DFT results

## CdZnSnSe$_4$ (space group I$\bar{4}$), -1% (001) biaxial strain
DFT-PBEsol results
remark: doubtful
average high-frequency dielectric constant: 8.814
mean long-wavelength refractive index: 2.969

## PtTeCl$_2$ (space group P$\bar{1}$)
GAM results
remark: doubtful
average high-frequency dielectric constant: 9.001
mean long-wavelength refractive index: 3.000